DFT results

compound, space group, case, theory, remark, result
SnAu4GeSb2, "Imma, No. 74", -, HSE06, -, calculated band gap 0.00 eV
InHS, "P-1, No. 2", "neutral In vacancy (V_In), 24-atom cell, from the pure elements", PBEsol+D3, doubtful: it includes the strain energy of another functional's geometry, formation energy 2.64 eV
ZrHfSeTe3, "Cm, No. 8", -, r²SCAN+D3(BJ)-ATM, -, density of states within about 0.4 eV of the Fermi level 0.184 states/eV per atom
Ga2In2S3Te, "P3m1, No. 156", "neutral antisite Ga on the Te sublattice (Ga_Te), 32-atom cell, from the pure elements", r²SCAN+D3(BJ), -, formation energy 2.21 eV
CdPdGd, "P-62m, No. 189", -, r2SCAN, -, density of states within about 0.4 eV of the Fermi level 0.618 states/eV per atom; spin polarisation near the Fermi level 8.64 %; largest spin moment on one atom 6.913 μB
Ti5VPd3, Fmm2, -, HSE06, -, calculated band gap 0.00 eV
Ga4Te2SeS, -, "neutral Ga vacancy (site 6 of 8) in a sheet, 32-atom cell", r2SCAN, doubtful, work function 5.30 eV
V2Fe5Pt, C222, -, r2SCAN, doubtful: it includes the strain energy of another functional's geometry, formation energy -0.05 eV/atom
GaEu, "C2/m, No. 12", -, r2SCAN, -, calculated band gap 0.00 eV
BiAuPtBaSb, "P2_1/m, No. 11", "(010) facet, 4.8 Å film", r2SCAN, -, work function 3.16 eV
ordered Sc1.5Al0.5N, "P6_3/mmc, No. 194", "neutral N vacancy (V_N), 48-atom cell", HSE06, -, density of states within about 0.4 eV of the Fermi level 0.296 states/eV per atom
SnHf3O8, "P2, No. 3", -, r2SCAN, -, electron effective mass 1.06 m_e
HfZr2TiN4, P4mm, -, PET-OMat-S (machine-learned potential), without LO-TO splitting, highest zone-center phonon 593 cm-1
Pt4SnS7Se3, "P3m1, No. 156", "Bi at the Pt position (Bi_Pt) (site 3 of 4), 1 in 12", LDA, doubtful: it includes the strain energy of another functional's geometry, substitution energy 1.40 eV
TlThTe2Br, "P2_1/m, No. 11", -, MACE-MPA-0 (machine-learned potential), -, formation energy -1.17 eV/atom
δ-Sb2Te, -, "In at the Sb position (In_Sb) (site 2 of 3), 1 in 24", r2SCAN, doubtful: it includes the strain energy of another functional's geometry, substitution energy -0.68 eV
FeNaFr2Cl6, "Fm-3m, No. 225", "(110) facet, 7.3 Å film", HSE06, -, surface energy 0.18 J/m2
TiLi2TeO6, "R3, No. 146", -, HSE06, -, volume 10.7 Å³/atom
AgSbS3, "C2/m, No. 12", -, r2SCAN, -, density 4.492 g/cm³; mean distance to the nearest neighbour 2.454 Å; lattice constant a 14.14 Å; lattice constant b 3.787 Å; lattice constant c 9.656 Å; β of the conventional cell 111.3 °
TaWMo5, I4mm, "neutral Mo vacancy (site 4 of 5), 35-atom cell, from the pure elements", r2SCAN, -, formation energy 3.95 eV
Bi2Sn4P, "R-3m, No. 166", "(10-11) facet, 3.7 Å film", HSE06, -, density of states within about 0.2 eV of the Fermi level 0.342 states/eV per atom
Bi2O2Te, I4/mmm, "N substituting for Te, 1 in 5", PET-OMAD-S (machine-learned potential), -, substitution energy 5.10 eV
CdAl2SnO6, R3, "neutral Cd-on-Al antisite (site 1 of 2), 40-atom cell, from the pure elements", PET-OMat-S (machine-learned potential), -, formation energy 6.71 eV
RbKOsO2F4, Cm, -, LDA, doubtful, hole mass (harmonic mean over directions) 7.369 m_e